According to DFT (PBEsol), an Al_Co center in MoCoSi (space group F-43m) (1 out of 8) has a cell length a of 5.522 Å, a doped-site bond distance d_avg, averaged over the 8 nearest neighbours of 2.426 Å and a per-atom volume change ΔV/V0 of 1.688 %.
According to HSE06 hybrid DFT, the (10-10) Zr3CoNi2Al3 surface (space group P-62m) (d_slab = 5.9 Å) has an E_vac − EF of 3.5 eV.
At the DFT (PBEsol) level, Si substituting for O in delafossite PdCoO2 (space group R-3m) (1 in 14) shows a substitution energy E_sub of 4.1 eV.
At the r2SCAN meta-GGA level, a Sc_Nb center in A15 Nb3Te (1 out of 24) shows a cell length a of 5.277 Å, a doped-site bond distance d_avg, averaged over the 14 nearest neighbours of 3.075 Å and a per-atom volume change ΔV/V0 of 0.487 %.
At the r2SCAN meta-GGA level, the (100) surface of AmOCl (space group P4/nmm) (9.9 Å film) (remark: doubtful) shows an E_vac − EF of 4.1 eV.
At the DFT (PBEsol) level, Sn substituting for In (next to 2 In and 10 Sr) in Sr7In3O2 (space group P2/m) (1 in 6) shows a DOS near EF (about ±0.4 eV) of 0.381 states/eV per atom.
According to DFT (PBEsol), ScInO3 (space group R-3) has a cell volume per atom of 13 Å³ per atom.
At the r2SCAN meta-GGA level, a Mg_Li center in LiBaOH (space group P4/nmm) (1 out of 8) shows a cell length a of 3.908 Å, a c-axis lattice parameter of 7.836 Å, a doped-site bond distance d_avg, averaged over the 5 nearest neighbours of 1.965 Å and a per-atom volume change ΔV/V0 of 2.484 %.
According to r2SCAN meta-GGA, a F_O center (3-fold site) in LaAlGeO5 (space group C2/c) (1 out of 20) has a substitution energy E_sub of 1.3 eV.
According to SOGGA, the (11-20) RbMgSbBr6 surface (space group P312) (d_slab = 10.6 Å) has an E_vac − E_VBM of 6.4 eV.
According to optB86b-vdW, the (100) CaMgGe surface (space group Pnma) (d_slab = 14.8 Å) (remark: doubtful: it includes the strain energy of another functional's geometry) has a surface formation energy of 1.0 J/m2.
According to SevenNet-l3i5 (machine-learned potential), the (111) Sc6In2O surface (space group Fm-3m) (d_slab = 20.5 Å) has a surface formation energy of 0.9 J/m2.
According to HSE06 hybrid DFT, In2GaAlSe6 (space group C2/c) has a minimum nearest-neighbour distance of 2.405 Å.
According to r2SCAN meta-GGA, a Sn_P center in CaAuP (space group P63/mmc) (1 out of 8) (remark: doubtful) has a total magnetic moment per cell of 0.458 μB and a largest local spin magnetic moment μ_spin of 0.052 μB.
According to r2SCAN meta-GGA, InAl3AsSb3 (space group Cm) has an electron effective mass of 0.12 m0.
At the HISS level, a Zr_Ti center in TiAuAl2 (space group P4/mmm) (12.5% Zr doping) shows a DOS near EF (about ±0.4 eV) of 0.330 states/eV per atom.